{"formula": "NbSe2", "sg": "P63/mmc", "xc": "PBE", "electronic density of states near the Fermi level (within about 0.2 eV) [states/eV per atom]": 0.852}
{"formula": "monoclinic Au₄Cu", "sg": "C2/m", "xc": "PBE", "electronic density of states near the Fermi level (within about 0.2 eV) [states/eV per atom]": 0.285}
{"formula": "TiSnSSe3", "sg": "Pm", "xc": "r2SCAN+SOC", "electronic density of states near the Fermi level (within about 0.2 eV) [states/eV per atom]": 0.218}
{"formula": "trigonal MoN₂Ta", "sg": "P-3m1", "xc": "PBE", "electronic density of states near the Fermi level (within about 0.2 eV) [states/eV per atom]": 0.388, "Fermi velocity averaged over the Fermi surface [10⁵ m/s]": 6.210}
{"formula": "zirconium mononitride (ZrN)", "case": "thin (10-10)-oriented layer, t ≈ 8 Å, outermost N atoms replaced with As", "xc": "PBE", "electronic density of states near the Fermi level (within about 0.2 eV) [states/eV per atom]": 0.475}
{"formula": "tetragonal CaGeHNi(100) surface", "sg": "P4/nmm", "case": "slab thickness = 7.9 Å", "xc": "MS2", "electronic density of states near the Fermi level (within about 0.2 eV) [states/eV per atom]": 0.204}
{"formula": "monoclinic ordered Zr₀.₅Ti₀.₅SeTe", "sg": "Pm", "case": "ultrathin sheet, 2-layer", "xc": "r²SCAN", "remark": "doubtful", "electronic density of states near the Fermi level (within about 0.2 eV) [states/eV per atom]": 0.247}
{"formula": "rhombohedral AgAl(10-11) surface", "sg": "R-3m", "case": "slab thickness = 7.7 Å", "xc": "r²SCAN", "remark": "doubtful", "electronic density of states near the Fermi level (within about 0.2 eV) [states/eV per atom]": 0.334}
{"formula": "ZrTi2", "sg": "P-6m2", "xc": "PBEsol", "electronic density of states near the Fermi level (within about 0.2 eV) [states/eV per atom]": 1.153, "Fermi velocity averaged over the Fermi surface [10⁵ m/s]": 2.407}
{"formula": "trigonal hafnium ditelluride (HfTe₂)", "sg": "P-3m1", "case": "ultrathin sheet, 1L nanosheet", "xc": "r²SCAN", "electronic density of states near the Fermi level (within about 0.2 eV) [states/eV per atom]": 0.226}
{"formula": "Fe3Sn", "sg": "P63/mmc", "case": "(0001) surface, 4.3 Å film", "xc": "PBEsol", "electronic density of states near the Fermi level (within about 0.2 eV) [states/eV per atom]": 1.116, "spin polarization near the Fermi level [%]": -68.70, "maximum site-projected spin moment [μ_B]": 2.433}
{"formula": "2H-gold", "xc": "LDA", "electronic density of states near the Fermi level (within about 0.2 eV) [states/eV per atom]": 0.302, "Fermi velocity averaged over the Fermi surface [10⁵ m/s]": 12.86}